According to DFT (r2SCAN), Pb replacing Ti (PbTi) in anatase (TiO₂) (remark: this charge state isn't settled) has a distance from the Pb atom to its nearest neighbour, O (charge +4) of 2.04 Å, a displacement of the Pb atom from the lattice site (charge +4) of 0.17 Å, a distance from the Pb atom to its nearest neighbour, O (charge +3) of 2.06 Å, a displacement of the Pb atom from the lattice site (charge +3) of 0.04 Å, a distance from the Pb atom to its nearest neighbour, O (charge +1) of 2.07 Å and a displacement of the Pb atom from the lattice site (charge +1) of 0.03 Å.

According to hybrid DFT (HSE06), Pb on Y's site in cubic Y2O3 (Ia-3) (on the 8a site with 6 O neighbours at a mean 2.28 Å) has a distance from the Pb atom to its nearest neighbour, O (charge +1) of 2.20 Å, a displacement of the Pb atom from the lattice site (charge +1) of 0.00 Å, a distance from the Pb atom to its nearest neighbour, O (charge -2) of 2.50 Å, a displacement of the Pb atom from the lattice site (charge -2) of 0.34 Å, a distance from the Pb atom to its nearest neighbour, O (charge -3) of 2.47 Å and a displacement of the Pb atom from the lattice site (charge -3) of 0.64 Å.